DFT results

Crystal	Case	Method	Remark	²H quadrupole coupling C_Q (eQV_zz/h) [MHz]	Asymmetry η_Q of the quadrupole coupling tensor
indium zinc oxide (amorphous, 2 In per 1 Zn)	H atom (of a hydroxyl; nearest O at 1.018 and 1.58 Å; its O has In at 2.13 Å (which has 5 O), Zn at 2.25 Å (4 O), In at 2.28 Å (6 O)) at interstitial H (charge +1; as a hydroxyl; nearest metals In at 2.5 Å, In at 2.6 Å, Zn at 2.7 Å, In at 2.8 Å and Zn at 2.9 Å)	HSE06 on r²SCAN geometries	such values missed their lab check, which had only other elements; a learned potential made the glass	0.152	0.11
amorphous In2O3	H atom (neighbours In at 1.88 Å (which has 4 O); nearest O at 2.59 and 2.74 Å) at interstitial H (charge -1; as H on metal; nearest metals In at 1.9 Å, In at 2.7 Å, In at 2.9 Å, In at 3.1 Å and In at 3.2 Å)	r2SCAN	such values missed their lab check, which had only other elements; a learned potential made the glass; usually not the lowest form at this charge	0.035	0.21
In-Ga-Zn oxide (amorphous, 5:1:3 metal atomic ratio)	H atom (of a hydroxyl; nearest O at 1.102 and 1.32 Å; its O has Ga at 1.91 Å (which has 5 O), Zn at 2.00 Å (4 O), Zn at 2.10 Å (5 O)) at interstitial H (charge -1; as a hydroxyl; nearest metals Ga at 2.3 Å, Zn at 2.4 Å, In at 2.7 Å, Zn at 2.8 Å and In at 2.9 Å)	HSE06 on r²SCAN geometries	such values missed their lab check, which had only other elements; a learned potential made the glass; it may ionize in a larger cell; metals trap two of the electrons, and in HSE06 such forms are almost never as stable as charge +1; includes a lasting rearrangement of the glass	0.056	0.20
indium gallium oxide (amorphous, 1 In per 1 Ga)	H atom (neighbours Ga at 1.56 Å (which has 3 O), Ga at 2.08 Å (4 O); nearest O at 2.39 and 2.51 Å) at an O vacancy with one H 3.0 Å away (charge +1; as H on metal; the missing O was bonded to 2 In and 2 Ga; the metals nearest to the vacant site are In at 2.2 Å, Ga at 2.4 Å, Ga at 2.4 Å, In at 2.8 Å and Ga at 3.4 Å)	HSE06 on r²SCAN geometries	such values missed their lab check, which had only other elements; a learned potential made the glass	0.077	0.21
amorphous In-Ga-Zn oxide (In:Ga:Zn = 3:1:1)	H atom (neighbours In at 1.94 Å (which has 5 O), In at 1.99 Å (5 O); nearest O at 2.71 and 2.74 Å) at an O vacancy holding two H (charge 0; as two H on metals; the missing O was bonded to 4 In; nearest metals In at 2.1 Å, In at 2.2 Å, In at 2.4 Å, In at 2.6 Å and In at 3.8 Å)	HSE06 on r²SCAN geometries	such values missed their lab check, which had only other elements; a learned potential made the glass; the structure isn't a minimum in HSE06	0.052	0.18
amorphous In-Zn oxide (In:Zn = 1:2)	H atom (of a hydroxyl; nearest O at 1.025 and 1.52 Å; its O has Zn at 1.99 Å (which has 3 O), In at 2.17 Å (6 O), In at 2.30 Å (6 O)) at interstitial H (charge -1; as a hydroxyl; nearest metals Zn at 2.3 Å, Zn at 2.5 Å, In at 2.6 Å, In at 2.6 Å and In at 2.8 Å)	HSE06 on r²SCAN geometries	such values missed their lab check, which had only other elements; a learned potential made the glass; it may ionize in a larger cell; metals trap two of the electrons, and in HSE06 such forms are almost never as stable as charge +1; includes a lasting rearrangement of the glass	0.139	0.02
amorphous Ga2O3	H atom (of a hydroxyl; nearest O at 0.970 and 2.10 Å; its O has Ga at 1.98 Å (which has 5 O), Ga at 2.01 Å (5 O)) at interstitial H (charge -1; as a hydroxyl; nearest metals Ga at 2.4 Å, Ga at 2.5 Å, Ga at 2.8 Å, Ga at 3.0 Å and Ga at 3.0 Å)	HSE06 on r²SCAN geometries	such values missed their lab check, which had only other elements; a learned potential made the glass; metals trap two of the electrons; includes a lasting rearrangement of the glass	0.281	0.07
amorphous Ga-Zn oxide (Ga:Zn = 2:1)	H atom (of a hydroxyl; nearest O at 0.971 and 2.38 Å; its O has Ga at 1.87 Å (which has 4 O), Ga at 2.03 Å (5 O)) at interstitial H (charge -1; as a hydroxyl; nearest metals Ga at 2.4 Å, Ga at 2.6 Å, Ga at 2.8 Å, Ga at 2.9 Å and Ga at 3.1 Å)	LAK on r²SCAN geometries	such values missed their lab check, which had only other elements; a learned potential made the glass; metals trap two of the electrons	0.280	0.06
In-Ga-Zn oxide (amorphous, 1:4:1 metal atomic ratio)	H atom (of a hydroxyl; nearest O at 0.970 and 2.38 Å; its O has Ga at 1.87 Å (which has 4 O), In at 2.37 Å (6 O)) at interstitial H (charge -1; as a hydroxyl; nearest metals Ga at 2.4 Å, In at 2.7 Å, Ga at 3.0 Å, Ga at 3.3 Å and Ga at 3.4 Å)	LAK on r²SCAN geometries	such values missed their lab check, which had only other elements; a learned potential made the glass; metals trap two of the electrons, and in HSE06 such forms are almost never as stable as charge +1; includes a lasting rearrangement of the glass	0.287	0.07
In-Ga-Zn oxide (amorphous, 1:2:1 metal atomic ratio)	H atom (neighbours Ga at 1.56 Å (which has 3 O); nearest O at 2.59 and 2.62 Å) at interstitial H (charge -1; as H on metal; nearest metals Ga at 1.6 Å, Zn at 2.6 Å, Ga at 2.8 Å, Zn at 2.9 Å and In at 3.0 Å)	LAK on r²SCAN geometries	such values missed their lab check, which had only other elements; a learned potential made the glass; usually not the lowest form at this charge; includes a lasting rearrangement of the glass	0.082	0.05
amorphous In-Zn oxide (In:Zn = 1:5)	H atom (of a hydroxyl; nearest O at 1.022 and 1.55 Å; its O has Zn at 1.93 Å (which has 4 O), Zn at 1.93 Å (4 O)) at interstitial H (charge -1; as a hydroxyl; nearest metals Zn at 2.4 Å, Zn at 2.6 Å, Zn at 2.7 Å, Zn at 2.9 Å and Zn at 3.0 Å)	r2SCAN	such values missed their lab check, which had only other elements; a learned potential made the glass; it may ionize in a larger cell; metals trap two of the electrons, and in HSE06 such forms are almost never as stable as charge +1	0.148	0.05
gallium zinc oxide (amorphous, 5 Ga per 1 Zn)	H atom (of a hydroxyl; nearest O at 0.991 and 1.83 Å; its O has Ga at 1.89 Å (which has 4 O), Ga at 1.90 Å (4 O)) at interstitial H (charge +1; as a hydroxyl; nearest metals Ga at 2.4 Å, Ga at 2.5 Å, Ga at 2.7 Å, Ga at 3.1 Å and Ga at 3.4 Å)	LAK on r²SCAN geometries	such values missed their lab check, which had only other elements; a learned potential made the glass; includes a lasting rearrangement of the glass	0.219	0.08